L12 Ni<sub>3</sub>Sn, (111) face, 6.4 Å film
functional: DFT (PBEsol)
surface energy: 1.62 J/m2

Ga5NPAs3 (space group Imm2), (010) surface, 7.6 Å film
functional: MACE-MPA-0+D3(BJ) (machine-learned potential)
surface energy: 0.73 J/m2

Sr<sub>2</sub>ZrO<sub>4</sub> (space group Pbam, orthorhombic), (010) face, 5.1 Å film
functional: MACE-MPA-0 (machine-learned potential)
surface energy: 1.13 J/m2

CaFe<sub>2</sub>SiP (space group I4mm, tetragonal), (100) face, 3.9 Å film
functional: DFT (PBEsol)
surface energy: 1.98 J/m2

TaNb3C2 (space group Pmn21), (010) surface, 10.9 Å film
functional: DFT (PBEsol)
surface energy: 3.47 J/m2

Sr2MgAu (space group P4/mmm), (110) surface, 16.1 Å film
functional: DFT (PBEsol)
surface energy: 0.53 J/m2

Hf<sub>3</sub>Co<sub>2</sub>NiSi<sub>3</sub> (space group P3m1, trigonal), (11-20) face, 3.9 Å film
functional: BEEF-vdW
remark: doubtful: it includes the strain energy of another functional's geometry
surface energy: 1.76 J/m2

ZrNb<sub>2</sub>VN<sub>4</sub> (space group Imm2, orthorhombic), (100) face, 7.4 Å film
functional: optPBE-vdW
remark: doubtful: it includes the strain energy of another functional's geometry
surface energy: 2.64 J/m2

Al<sub>2</sub>VO<sub>5</sub> (space group Cmcm, orthorhombic), (001) face, 14.3 Å film
functional: DFT (PBEsol)
surface energy: 1.01 J/m2

SrNbO<sub>3</sub> (space group Pnma, orthorhombic), (001) face, 11.3 Å film
functional: DFT-LDA
remark: doubtful: it includes the strain energy of another functional's geometry
surface energy: 1.58 J/m2

CrRu<sub>2</sub> (space group Pnma, orthorhombic), (100) face, 5.1 Å film
functional: rev-vdW-DF2
remark: doubtful: it includes the strain energy of another functional's geometry
surface energy: 3.22 J/m2

Mg<sub>3</sub>Y<sub>3</sub>CuGe<sub>2</sub> (space group P-62m, hexagonal), (10-10) face, 18.6 Å film
functional: WC
remark: doubtful: it includes the strain energy of another functional's geometry
surface energy: 1.42 J/m2

Ti6CoSe2 (space group P-62m), (10-10) surface, 11.9 Å film
functional: SevenNet-l3i5 (machine-learned potential)
surface energy: 0.80 J/m2

rubidium hexabromotellurate (Rb<sub>2</sub>TeBr<sub>6</sub>) (space group I4/m, tetragonal), (101) face, 12.4 Å film
functional: HSE06 hybrid DFT
surface energy: 0.04 J/m2

MgRuIrSn (space group F-43m, cubic), (110) face, 6.7 Å film
functional: DFT-LDA
remark: doubtful: it includes the strain energy of another functional's geometry
surface energy: 2.12 J/m2

Nb<sub>2</sub>WMo<sub>8</sub> (space group C2/m, monoclinic), (001) face, 20.4 Å film
functional: rev-vdW-DF2
remark: doubtful: it includes the strain energy of another functional's geometry
surface energy: 3.44 J/m2